Task: estimate the PBE result for Fe2Co3PdNi2 (space group Pmm2).
Answer: formation energy -0.02 eV per atom

Q: What does PBE give for NbSiC₂ (space group R3m)?
A: The formation energy is 0.10 eV per atom.